NbFe4Ag (space group F-43m, cubic)
functional: r2SCAN meta-GGA
Bader volume averaged over Nb sites: 14.8 Å³
Bader volume averaged over Fe sites: 12.4 Å³
Bader volume averaged over Ag sites: 17.0 Å³

Ag2AlTe3 (space group Cc, monoclinic)
functional: r²SCAN+rVV10
g(EF): 0.54 per eV per atom